When a coherent, periodic (111) multilayer of perovskite-phase BaTiO3 and BaZrO3 (3 and 1 cation planes in turn, stress-free, space group Cm, pseudocubic axes a ≤ b ≤ c) is calculated with r2SCAN+rVV10 (remark: not checked against measurements; functionals give different space groups; the cell is polar, so this may be a frozen ferroelectric's response), the ionic polarization calculated from formal charges is 14.9 μC/cm².